First-principles data

## tiemannite (HgSe), cobalt-for-mercury substitution, 12.5% Co
r2SCAN meta-GGA results
unit cell dimension a: 6.102 Å
mean dopant-site bond length (CN = 4): 2.463 Å
change in average atomic volume: -3.909 %

## rhombohedral MoW3Nb3Ta in R3m, No. 160
r2SCAN meta-GGA results
unit cell dimension a: 4.556 Å
c: 22.39 Å

## rhombohedral Ga4Mn3 in R-3m, No. 166
DFT (PBEsol) results
unit cell dimension a: 4.161 Å
c: 19.50 Å

## orthorhombic SnCa2O4 in Pbam, No. 55, sodium-for-tin substitution, 1 in 4
r2SCAN meta-GGA results
unit cell dimension a: 5.798 Å
unit cell dimension b: 9.605 Å
c: 3.325 Å
mean dopant-site bond length (CN = 6): 2.329 Å
change in average atomic volume: 1.589 %

## triclinic GeSbF5 in P1, No. 1
r²SCAN+rVV10 results
remark: doubtful: two programs disagree under rev-vdW-DF2
unit cell dimension a: 5.579 Å

## tetragonal GaSiTe4 in I-4, No. 82, germanium-for-gallium substitution, 1 in 8
r2SCAN meta-GGA results
unit cell dimension a: 6.070 Å
c: 10.70 Å
mean dopant-site bond length (CN = 4): 2.615 Å
change in average atomic volume: 0.843 %

## tetragonal Rh5Sc2B2Ge in P4/mbm, No. 127
r2SCAN meta-GGA results
unit cell dimension a: 9.140 Å
c: 3.146 Å

## monoclinic V2PdS2Se4 in C2/m, No. 12
r²SCAN+rVV10 results
unit cell dimension a: 12.19 Å
unit cell dimension b: 3.160 Å
c: 9.885 Å
calculated density: 5.630 g/cm³
mean nearest-neighbour (NN) spacing: 2.403 Å
conventional-cell β: 114.3 °

## orthorhombic MoW2Ge2Si4 in Fmm2, No. 42
r2SCAN meta-GGA results
unit cell dimension a: 4.600 Å
unit cell dimension b: 7.932 Å
c: 13.78 Å
calculated density: 9.526 g/cm³
mean nearest-neighbour (NN) spacing: 2.600 Å
avg. distance from Mo to its 10 NNs: 2.641 Å

## titanite-type CaGe2O5 in C2/c, No. 15, zinc-for-calcium substitution, 1 in 4
HSE06 hybrid DFT results
unit cell dimension a: 6.484 Å
unit cell dimension b: 8.734 Å
c: 6.919 Å
mean dopant-site bond length (CN = 7): 2.367 Å
change in average atomic volume: -2.181 %

## monoclinic Y4C2Te in P2_1/m, No. 11, selenium-for-tellurium substitution, 1 in 4
r2SCAN meta-GGA results
unit cell dimension a: 3.801 Å
unit cell dimension b: 12.73 Å
c: 6.460 Å
mean dopant-site bond length (CN = 8): 3.142 Å
change in average atomic volume: -1.352 %

## monoclinic Ti2Hf2Se7Te in Pm, No. 6
r²SCAN+D3(BJ) results
unit cell dimension a: 6.241 Å
unit cell dimension b: 3.667 Å
c: 12.76 Å
calculated density: 6.444 g/cm³
mean nearest-neighbour (NN) spacing: 2.599 Å
conventional-cell β: 90.00 °

## In7PAsSb5 in P1, Bi substituting for Sb (site 4 of 5), 1 in 10
r2SCAN meta-GGA results
unit cell dimension a: 4.533 Å
unit cell dimension b: 7.857 Å
c: 13.59 Å
mean dopant-site bond length (CN = 4): 2.885 Å
change in average atomic volume: 0.595 %

## K3NaCu2P2 in Pm, Rb substituting for K (site 2 of 3), 1 in 12
r2SCAN meta-GGA results
unit cell dimension a: 6.058 Å
unit cell dimension b: 5.531 Å
c: 6.147 Å
mean dopant-site bond length (CN = 15): 3.534 Å
change in average atomic volume: 1.415 %

## monoclinic Zn5MgO6 in P2, No. 3
r2SCAN meta-GGA results
unit cell dimension a: 4.557 Å
unit cell dimension b: 4.568 Å
c: 7.204 Å

## rhombohedral Mo3Zr3N4 in R32, No. 155, tantalum-for-zirconium substitution, 1 in 12
r2SCAN meta-GGA results
unit cell dimension a: 5.282 Å
c: 15.68 Å
mean dopant-site bond length (CN = 4): 2.207 Å
change in average atomic volume: -0.617 %

## tetragonal Zn2Ni6N in P4/mmm, No. 123
r2SCAN meta-GGA results
unit cell dimension a: 3.686 Å
c: 7.030 Å

## triclinic H2VSeO5 in P-1, No. 2, nitrogen-for-oxygen substitution (next to 1 Se and 2 V), 1 in 20
rVV10 results
unit cell dimension a: 5.849 Å
unit cell dimension b: 6.125 Å
c: 6.370 Å
mean dopant-site bond length (CN = 3): 1.904 Å
change in average atomic volume: -0.536 %

## tetragonal Bi2Pd4Ca in P4_2/mnm, No. 136
r2SCAN meta-GGA results
unit cell dimension a: 8.122 Å
c: 4.401 Å
calculated density: 10.11 g/cm³
mean nearest-neighbour (NN) spacing: 2.823 Å
minimum nearest-neighbour distance: 2.744 Å

## tetragonal Co2GdGe2 in I4/mmm, No. 139
DFT (PBEsol) results
unit cell dimension a: 3.909 Å
c: 10.08 Å
experimental value: a = 3.996, c = 10.096 Å (CeAl2Ga2 type)

## cubic Co2Yb in Fd-3m, No. 227
DFT (PBEsol) results
unit cell dimension a: 7.005 Å
experimental value: a = 7.06 Å (C15 Cu2Mg type)

## rhombohedral IrLaAs2 in R-3m, No. 166
r2SCAN meta-GGA results
unit cell dimension a: 4.073 Å
c: 17.22 Å
calculated density: 9.684 g/cm³
mean nearest-neighbour (NN) spacing: 2.672 Å
minimum nearest-neighbour distance: 2.568 Å

## Mn3ZnC in Pm-3m, Ga substituting for Zn, 1 in 7
r2SCAN meta-GGA results
unit cell dimension a: 3.973 Å
mean dopant-site bond length (CN = 12): 2.807 Å
change in average atomic volume: 0.192 %

## SrPb3S4 in Cmmm, Sb substituting for S (next to 5 Pb and 1 Sr), 1 in 16
r2SCAN meta-GGA results
unit cell dimension a: 8.498 Å
unit cell dimension b: 12.11 Å
c: 4.261 Å
mean dopant-site bond length (CN = 6): 3.101 Å
change in average atomic volume: 1.648 %